LAK on r²SCAN geometries gives a Ga atom (bonded to 5 O; 3.26 Å from the defect) at an O vacancy holding two H (charge 0; as two H on metals; the missing O was bonded to 2 In, 1 Ga and 1 Zn; nearest metals Ga at 1.7 Å, Zn at 2.0 Å, In at 2.2 Å, In at 2.6 Å and Zn at 3.3 Å) in non-crystalline InGaZnO$_4$ formed by cooling at 3 kelvin per picosecond (remark: such values missed their lab check; a learned potential made the glass) a quadrupole coupling C_Q of ⁷¹Ga of 15.8 MHz.